Calculated properties

Within TASK, rhombohedral scandium indium sulfide (ScIn$_{3}$S$_{6}$) in R3 is found to have a calculated difference between the minimum direct gap and the fundamental gap with the TASK functional of 0.13 eV. osarsite (OsAsS) in P2$_{1}$/c was studied in TASK, where its calculated difference between the minimum direct gap and the fundamental gap with the TASK functional equals 0.33 eV. Within TASK, orthorhombic LiSr$_{3}$Ti$_{5}$Ta$_{3}$O$_{21}$ in Cmc2$_{1}$ is found to have a calculated difference between the minimum direct gap and the fundamental gap with the TASK functional of 0.00 eV. 1:2 ordered perovskite barium magnesium niobate was studied in TASK, where its calculated difference between the minimum direct gap and the fundamental gap with the TASK functional equals 0.19 eV. tetragonal Mg$_{2}$GeS$_{4}$ in I-4 was studied in TASK, where its calculated difference between the minimum direct gap and the fundamental gap with the TASK functional equals 0.06 eV. MgCd3S4 in P-43m was studied in TASK, where its calculated difference between the minimum direct gap and the fundamental gap with the TASK functional equals 0.00 eV. Within TASK, orthorhombic Ag$_{2}$GeSeS$_{2}$ in Cmc2$_{1}$ is found to have a calculated difference between the minimum direct gap and the fundamental gap with the TASK functional of 0.05 eV. CsIn5S8 in C2/m was studied in TASK, where its calculated difference between the minimum direct gap and the fundamental gap with the TASK functional equals 0.14 eV. ScSbO3 in R3m was studied in TASK, where its calculated difference between the minimum direct gap and the fundamental gap with the TASK functional equals 0.09 eV. trigonal barium aluminum tin fluoride (Ba$_{2}$AlSn$_{2}$F$_{11}$) in P3$_{2}$ was studied in TASK, where its calculated difference between the minimum direct gap and the fundamental gap with the TASK functional equals 0.02 eV. monoclinic Cu$_{2}$ZnSiSe$_{2}$S$_{2}$ in C2 was studied in TASK, where its calculated difference between the minimum direct gap and the fundamental gap with the TASK functional equals 0.00 eV. Within TASK, monoclinic lutetium titanium tantalum oxide (LuTiTaO$_{6}$) in P2$_{1}$/c is found to have a calculated difference between the minimum direct gap and the fundamental gap with the TASK functional of 0.00 eV.